crystal & space group & method & remark & energy of mixing from CaSnO3 and MgSnO3 in the R-3 structure [meV/atom] \\
\hline
CaMgSn2O6 & R3 & DFT (LDA) & doubtful: it includes the strain energy of another functional's geometry & 12.27 \\